First-principles data

Crystal	Space group	Case	Method	Electron work function [eV]
Al3Co4Ta	I4/mmm	(100) surface, t_film = 8.2 Å	r²SCAN+rVV10	4.7
InAuMgCa	Cmc21	(110) surface, t_film = 8.2 Å	DFT-HSE06	3.9
BaLa3	-	(11-20) film, about 11 Å thick	DFT-HSE06	2.6
Ta2Mo3	R-3m	(0001) surface, 13.9 Å film	DFT-HSE06	3.7
AuLaN	P4/nmm	(100) surface, t_film = 5.5 Å	DFT-HSE06	3.0
NiPt3Fe4	P4/mmm	(110) surface, t_film = 9.4 Å	DFT (LDA)	4.9
Al2GaAsSb2	Cm	(010) surface, t_film = 6.4 Å	DFT-PBEsol	5.0
GaCuLaCa	-	(110) slab, thickness ≈ 10 Å, Mg substituted for the outermost Ca	DFT-PBEsol	3.3
Fe2LaSi	R3m	(11-20) surface, t_film = 3.9 Å	DFT-PBEsol	4.0
RuLaSi2	P21/m	(010) surface, t_film = 4.1 Å	HISS+SOC	3.4
AlTaY	P4/nmm	(100) surface, t_film = 8.1 Å	DFT-PBEsol	3.5
Mg2ScPd2	P-3m1	(10-10) surface, 11.7 Å film	rev-vdW-DF2	3.8